Simulation summary

RuCu (P4/mmm) by DFT-PBE -> density of states within about 0.2 eV of the Fermi level 1.440 states/eV per atom, mean Fermi velocity 3.599 10⁵ m/s
molybdenum disulfide, 2D form, isotropic in-plane strain of -0.8% by DFT-PBEsol -> calculated band gap 1.91 eV
MgCdTe2 (P3m1) by DFT-PBEsol -> calculated band gap 1.28 eV
W3GaC (#221) by SevenNet-l3i5 (machine-learned potential) -> volume 14.4 Å³/atom
Sn3Si3C4Ge2 (#8) by PET-OMAD-S (machine-learned potential) -> volume 16.0 Å³/atom
Ta5WN6 (#25) by rev-vdW-DF2 -> calculated band gap 0.00 eV
Cs3La3Si2I4 (Cc), +0.5% biaxial strain in the (001) plane by PET-MAD-S 1.6 (machine-learned potential) -> volume 44.4 Å³/atom
scandium tantalate (#12) by DFT-PBEsol -> formation energy -3.27 eV/atom
In2PN (#160) by PBE+D3 (remark: doubtful: it includes the strain energy of another functional's geometry) -> formation energy 0.06 eV/atom
Na2Li2OS (R-3m) by DFT-PBEsol -> density 1.869 g/cm³, mean distance to the nearest neighbour 2.364 Å, lattice constant a 4.094 Å, lattice constant c 19.81 Å, mean distance from the S site to its 8 nearest neighbours 2.610 Å
Pd2RuPtGe4 (Pm) by DFT-PBEsol -> density of states within about 0.2 eV of the Fermi level 0.363 states/eV per atom
NbHf3O8 (P2/m) by DFT-PBE (remark: doubtful) -> density of states within about 0.4 eV of the Fermi level 0.263 states/eV per atom